{"compound": "Sb3AsO6", "space_group": "R-3m", "method": "r2SCAN+D4", "atomic volume [Å^3/atom]": 17.0}